First-principles data

hexagonal HfMgN3Ta(10-13) surface (space group P-6m2, No. 187) by r2SCAN meta-GGA -> surface formation energy 1.98 J/m2
Zr8N7 (space group Fm-3m), spin-orbit: if heavy by r2SCAN meta-GGA -> electrical resistivity due to phonon scattering at room temperature in the direction of highest conductivity (r²SCAN plus any spin-orbit coupling correction) 58.37 uOhm cm, maximum-to-minimum directional resistivity ratio from r2SCAN with any spin-orbit coupling correction 1.00, Ziman resistivity ρe-ph at T = 77 K (r²SCAN plus SOC correction, if any) 5.36 uOhm cm, phonon-limited TCR at room temperature (r2SCAN, including any SOC correction) 0.428 % per K, Drude relaxation time at room temperature (r2SCAN, with any spin-orbit correction) 6.0 fs, plasma frequency (r2SCAN, with any SOC correction) 3.73 eV
hexagonal CPbTa2 (space group P6_3/mmc, No. 194) by r2SCAN meta-GGA -> V/N 16.5 Å3/atom
monoclinic AlIn18N19O5Zn5(011) surface (space group Pm, No. 6) by r2SCAN+rVV10 -> surface formation energy 1.57 J/m2
tetragonal PbS3SeSr3 (space group P4/nmm, No. 129) by HSE06 hybrid DFT -> calculated smallest direct gap 1.52 eV
tetragonal MgNiO2 (space group P4/mmm, No. 123), temperature: 300, grain: 20 by Boltzmann equation in PET-OMat, on a structure that the potential relaxed and DFT didn't -> average phonon broadening relative to mode frequency at room temperature from the BTE with a machine-learning force field 1.56 %, proportion of lattice thermal conductivity due to interband phonon tunnelling at room temperature (Boltzmann transport, machine-learned interatomic potential) 0.97 %, four-phonon scattering rate normalized to the total rate for heat-carrying phonons at room temperature (BTE with MLP force constants) 8.5 %, Λ at κ_cum/κL = 0.5 (MLP-based phonon BTE, 300 K) 216.5 nm
monoclinic CuGaO6Ti2 (space group C2/m, No. 12) by HSE06, on the structure from r2SCAN, of the electrons alone, at long wavelengths -> refractive index from the HSE06 hybrid functional 2.036, birefringence at the HSE06 level 0.498
rhombohedral N4Nb2ScZr (space group R-3m, No. 166) by r2SCAN meta-GGA -> net magnetic moment μ 0.00 μ_B/atom
RbBiO2 (space group Pbcm) by DD-RSH-CAM with spin-orbit coupling -> calculated band gap 4.94 eV
CdZnSb4 (space group P41) by r2SCAN+rVV10 -> compression modulus 43 GPa
monoclinic Co2MnNiSb3TaV (space group Cm, No. 8) by r2SCAN meta-GGA -> calculated band gap 0.00 eV
tetragonal AuIr4Li5MoSc4Sn5 (space group I-4, No. 82) by r2SCANh -> V/N 16.5 Å3/atom